{"compound": "monoclinic CrKF3", "method": "r²SCAN+U", "electrons per atom (filled shells, K 3p)": 6.0, "band centre from the valence band top (filled shells, K 3p) [eV]": -14.41, "electrons per atom (filled shells, Cr 3d)": 4.3, "band centre from the valence band top (filled shells, Cr 3d) [eV]": -1.91, "electrons per atom (filled shells, F 2p)": 5.7, "band centre from the valence band top (filled shells, F 2p) [eV]": -6.22}
{"compound": "orthorhombic In2Au5Pd", "space_group": "Pbam, No. 55", "method": "r2SCAN", "shear modulus [GPa]": 17.6, "Young's modulus [GPa]": 50.6, "Poisson ratio": 0.44, "density [g/cm³]": 15.3, "hydrostatic bulk modulus [GPa]": 135, "universal anisotropy index": 0.96}